Calculated properties

Compound  Functional  Remark  Energy required to break the bond at T = 0 K [eV]
gas-phase ZrF₄(AsH₃) fragmenting into ZrF₃(AsH₃) and atomic fluorine  CCSD(T)//ωB97X-D3(BJ)  not checked against measurements  6.80